First-principles data

[r2SCAN meta-GGA] ZnBe2O3 in Imm2, (100) surface: surface energy = 1.18 J/m2
[r2SCAN meta-GGA] PdHf2 in I4/mmm, #139, (103) surface plane: surface energy = 1.76 J/m2
[r2SCAN] SnS containing 10^20.22 Na atoms/cm³, grown at 370 °C and anion richness 1 (0 = anion-poor, 1 = anion-rich) (remark: in holes, at the solubility limit): log10 of the doping limit per cm³ = 20.25
[r2SCAN meta-GGA] NbCoBa2O6 in I4/mmm, #139: largest atomic moment = 2.89 μB, magnetisation = 0.00 T, lead of parallel spins over the best other order = -32 meV per magnetic atom